compound & symmetry & functional & speed of sound (longitudinal, polycrystalline) [km s⁻¹] & vt (polycrystal) [km s⁻¹] & Debye temperature from elastic constants [K] \\
\hline
Al₆WMoTi₄ & C2/m & HISS & 6.542 & 3.575 & 476.1 \\
PtMo₃Nb₂Ta₂ & Pmmm & PBEsol & 5.306 & 2.677 & 352.3 \\